Calculated properties

## polar orthorhombic (Pca21) ZrO2 with Y on 6.25% of the cation sites, compensating vacancies on 1.56% of the O sites and uncompensated vacancies on 1.56% of the O sites, stress-free, one quasi-random Zr30Y2O62 cell
r2SCAN+rVV10 results
remark: not checked against measurements
computed energy band gap (counting any defect levels): 1.48 eV

## HfO2 in the centrosymmetric, antipolar orthorhombic Pbca structure, clamped to the polar phase's (001) plane at +3% biaxial strain, in its own lowest orientation
r2SCAN+rVV10 results
remark: not checked against measurements
computed energy band gap: 4.69 eV